{"formula": "OsRh36Sn23", "sg": "R3", "xc": "r²SCAN", "remark": "the magnetic order is undecided", "total magnetic moment per atom [Bohr magnetons per atom]": 0.04}
{"formula": "Cd2SnSiAs4", "sg": "I-4", "case": "Bi on Sn's site", "xc": "the study of a defect (r2SCAN+rVV10, against HSE06's band edges)", "formation energy of the defect with the Fermi level at mid-gap, under growth conditions that favour it [eV]": 0.88}
{"formula": "Zr5CuIn3", "sg": "P-62m", "xc": "r²SCAN", "volumetric mass density [g/cm^3]": 7.43, "energy above the convex hull of competing phases [meV per atom]": 36, "cohesive energy E_c [eV/atom]": 4.73, "N(E_F) [per eV per atom]": 0.82}
{"formula": "Ta8Ru32Zn24C", "sg": "I4mm", "case": "NSP calculation", "xc": "r²SCAN", "volumetric mass density [g/cm^3]": 11.56, "cohesive energy E_c [eV/atom]": 4.87, "N(E_F) [per eV per atom]": 1.008}
{"formula": "15R-zinc sulfide", "case": "Ag-for-Zn substitution", "xc": "r2SCAN, against HSE06's band edges", "acceptor energy level E_A measured from the top of the valence band [eV]": 0.96, "deepest defect transition level, from the nearer of the VBM and CBM [eV]": 0.96}
{"formula": "ZrAl4C4", "sg": "P-3m1", "case": "dilute As solute", "xc": "r²SCAN", "enthalpy of solution of As substituting for C [eV]": 0.01, "enthalpy of solution of As substituting for C at the solubility limit [eV]": 0.88, "relaxation volume of As on the C site [Å^3]": 14.9}
{"formula": "Mg4Ni5Sb4", "sg": "R3m", "xc": "r²SCAN", "volumetric mass density [g/cm^3]": 6.57, "energy above the convex hull of competing phases [meV per atom]": 30, "cohesive energy E_c [eV/atom]": 3.47, "N(E_F) [per eV per atom]": 0.45}
{"formula": "BaHoAgS3", "sg": "C2/m", "xc": "HSE06", "heat of formation [eV/atom]": -1.82}